Simulation summary

When AuAgS2 (C2/m) is calculated with r2SCAN+rVV10, the elastic stiffness constant C46 is 4.7 GPa. We ran r²SCAN on Al3CuPd2 (P4/mmm) and found that its plasma frequency ωp is 7.00 eV, its vF,rms is 10.1 ×10⁵ m/s, its ρ0λ product is 10.5 ×10⁻¹⁶ Ω m², its minimum plasma energy ħω_p is 6.06 eV, its highest plasma frequency ωp in any direction is 7.42 eV and its best-axis ρλ is 9.56 ×10⁻¹⁶ Ω m². We ran r2SCAN+U on PuNaK2Br6 (P2_1/c) and found that its per-atom electron population of the occupied K(3p) states is 6.0, its occupied K 3p band center relative to the valence band maximum is -12.76 eV, its per-atom electron population of the occupied Pu(6d) states is 1.9, its per-atom electron population of the occupied Pu(5f) states is 5.2, its occupied Pu 5f band center relative to the valence band maximum is -0.56 eV and its per-atom electron population of the occupied Br(4p) states is 5.5. When Ag2SiTe3 (P21/c) is calculated with r2SCAN+rVV10, the K/G is 2.55, the longitudinal elastic wave velocity (vl) is 2.96 km/s, the transverse wave speed cT is 1.50 km/s, the average sound velocity is 1.69 km/s, the Debye temperature θD is 164 K and the κL,min is 0.35 W m-1 K-1. When FeNbB2 (Pnma) is calculated with r²SCAN, the shortest B–B bond length is 1.80 angstrom, the NN Fe–B separation is 2.07 angstrom and the NN Nb–B separation is 2.42 angstrom. We ran r2SCAN+U on NiAg4TeO6 (P-1) and found that its cell volume per atom is 13.8 Å^3/atom. We ran r²SCAN on Ni3Er2Si5 (Ibam) and found that its per-atom electron population of the occupied Er(5d) states is 2.5, its occupied Er 5d band center relative to the Fermi level is -3.47 eV, its per-atom electron population of the occupied Ni(3d) states is 8.9, its occupied Ni 3d band center relative to the Fermi level is -2.93 eV, its per-atom electron population of the occupied Si(3p) states is 2.9 and its occupied Si 3p band center relative to the Fermi level is -4.41 eV. When ZnAu2Mg2 (P4/mbm) is calculated with r²SCAN, the plasma frequency ωp is 7.68 eV, the vF,rms is 11.7 ×10⁵ m/s, the ρ0λ product is 10.4 ×10⁻¹⁶ Ω m², the minimum plasma energy ħω_p is 7.67 eV, the highest plasma frequency ωp in any direction is 7.69 eV and the best-axis ρλ is 9.77 ×10⁻¹⁶ Ω m². When P (P-3m1) is calculated with r2SCAN+rVV10 shifted to the HSE06 gap, the long-wavelength limit of the optical refractive index n∞ is 2.98, the ε_inf is 8.88, the RI at 589 nm is 3.30, the optical anisotropy Δn in the long-wavelength limit is 0.660, the birefringence Δn at 589 nm is 0.792 and the direct absorption edge (α = 1 μm⁻¹) is 2.46 eV. When P (black phosphorus, Cmce) is measured, the size of the birefringence is 0.245 (at 520 nm). When P (white, I-43m) is measured, the refractive index is 2.144 (at 589 nm, 298 K). When Mo3Zn2Ag2O12 (P1) is calculated with r²SCAN, the me* at 2° from [101] is 2.3 m_0, the me* at 28° from [10−1] is 6.1 m_0 and the conduction-band effective mass 19° off the ac-plane normal is 20 m_0. When Ag4HgGe2S7 (Cc) is calculated with r²SCAN, the per-atom electron population of the occupied Ge(4p) states is 2.2, the per-atom electron population of the occupied S(3p) states is 4.7 and the occupied S 3p band center relative to the valence band maximum is -3.09 eV. We ran r²SCAN on La3Ru2Zn9 (Immm) and found that its interband ε2 at 3 eV is 11 and its interband ε2 at 5 eV is 6.2. We ran r²SCAN on afwillite (Ca3Si2O6(OH)2·2H2O) and found that its average QTAIM atomic volume of Ca is 12.0 Å^3, its average QTAIM atomic volume of H is 1.5 Å^3, its average QTAIM atomic volume of Si is 2.8 Å^3 and its average QTAIM atomic volume of O is 16.3 Å^3. When Sn2NiSc6 (P-62m) is calculated with r²SCAN, the elastic stiffness constant C11 is 136 GPa, the elastic stiffness constant C12 is 43.6 GPa, the elastic stiffness constant C13 is 59.7 GPa, the elastic stiffness constant C33 is 96.2 GPa and the elastic stiffness constant C44 is 55.8 GPa. When CaRh2In (Fm-3m) is calculated with r²SCAN, the interband ε2 at 0.5 eV is 29, the interband ε2 at 0.75 eV is 28, the interband ε2 at 1 eV is 22, the interband ε2 at 1.25 eV is 30, the interband ε2 at 1.5 eV is 22 and the interband ε2 at 2 eV is 18. When GaCuLa2Se5 (Cmc2_1) is calculated with r2SCAN+rVV10, the K/G is 1.82, the longitudinal elastic wave velocity (vl) is 3.99 km/s, the transverse wave speed cT is 2.25 km/s, the average sound velocity is 2.50 km/s, the Debye temperature θD is 257 K and the κL,min is 0.56 W m-1 K-1. We ran r²SCAN on Ca3ZnSi2 (Pnma) and found that its plasma frequency ωp is 1.61 eV, its vF,rms is 2.87 ×10⁵ m/s, its ρ0λ product is 63.1 ×10⁻¹⁶ Ω m², its minimum plasma energy ħω_p is 0.67 eV, its highest plasma frequency ωp in any direction is 2.61 eV and its best-axis ρλ is 27.2 ×10⁻¹⁶ Ω m². When AlInPd2Ni2Hf2 (P-4m2) is calculated with r²SCAN, the highest zero-field quadrupole resonance frequency of the Al nuclei is 0.249 MHz. We ran r²SCAN on Zr3As2P (P-3m1) and found that its arsenic electric field gradient (Vzz) is -0.07 ×10²¹ V/m², its (Vxx − Vyy)/Vzz at the As site is 0.00, its abs(CQ) for As is 0.497 MHz, its highest zero-field quadrupole resonance frequency of the As nuclei is 0.249 MHz, its phosphorus electric field gradient (Vzz) is 0.11 ×10²¹ V/m² and its (Vxx − Vyy)/Vzz at the P site is 0.00. When Al3InCu2 (P-4m2) is calculated with r²SCAN, the plasma frequency ωp is 7.77 eV, the vF,rms is 12.2 ×10⁵ m/s, the ρ0λ product is 10.3 ×10⁻¹⁶ Ω m², the minimum plasma energy ħω_p is 7.31 eV, the highest plasma frequency ωp in any direction is 7.99 eV and the best-axis ρλ is 9.79 ×10⁻¹⁶ Ω m². We ran HSE06 on Rb2Tl3OsO6 (C2/m) and found that its max. abs. magnetic moment per Os atom (within atomic spheres) is 0.42 μ_B. When VLiK2F6 (Fm-3m) is calculated with HSE06, the calculated lowest direct bandgap is 3.66 eV. When Ba2Li4GeSi (Pmm2) is calculated with r²SCAN, the plasma frequency ωp is 0.80 eV, the vF,rms is 2.69 ×10⁵ m/s, the ρ0λ product is 214 ×10⁻¹⁶ Ω m², the minimum plasma energy ħω_p is 0.64 eV, the highest plasma frequency ωp in any direction is 0.99 eV and the best-axis ρλ is 148 ×10⁻¹⁶ Ω m². We ran r²SCAN on SnSbF5 (Cc) and found that its modulus of rigidity is 9.8 GPa, its Young's modulus of elasticity is 23.9 GPa, its Poisson's ratio σ is 0.22, its D_calc is 4.68 g/cc, its bulk modulus B is 12.1 GPa and its universal anisotropy factor AU is 2.8. When MgPd6Te (P4/mmm) is calculated with r²SCAN, the shortest Pd–Pd bond length is 2.76 angstrom, the NN Mg–Pd separation is 2.80 angstrom and the NN Pd–Te separation is 2.81 angstrom. When MnFe15 (Pm-3m) is calculated with r²SCAN, the net magnetization is 2.21 μB/atom. When ZnAu3Mg5 (P6_3/mcm) is calculated with r²SCAN, the Au 5d projected DOS at the Fermi level (states/eV per Au atom) is 0.036 and the Zn 3d projected DOS at the Fermi level (states/eV per Zn atom) is 0.004. When Ti2YSi2 (I4/mmm) is calculated with r²SCAN, the per-atom electron population of the occupied Y(4d) states is 2.1, the occupied Y 4d band center relative to the Fermi level is -2.29 eV, the per-atom electron population of the occupied Ti(3d) states is 2.9, the occupied Ti 3d band center relative to the Fermi level is -1.44 eV, the per-atom electron population of the occupied Si(3p) states is 3.2 and the occupied Si 3p band center relative to the Fermi level is -2.80 eV. We ran r²SCAN on RuNb2Ta (F-43m) and found that its bulk modulus B0 is 225 GPa. We ran r2SCAN with spin–orbit coupling on GeSe (Cmcm) and found that its spin-splitting energy ΔE (VB) is 0.00 meV, its VB spin-splitting coefficient α is 0.00 eV Å, its conduction band spin-splitting energy is 0.00 meV and its conduction-band spin-splitting coefficient α is 0.00 eV Å. When La5NiPb3 (P63/mcm) is calculated with r²SCAN, the normalized volume derivative of the magnetic moment, (V/M)(dM/dV) is -0.85 and the bulk modulus B is 48.5 GPa. We ran r²SCAN on Mo4GdNa5O16 (I4_1/a) and found that its me* (∥ ab) is 4.5 m_0 and its electron m* (∥ c) is 8.3 m_0.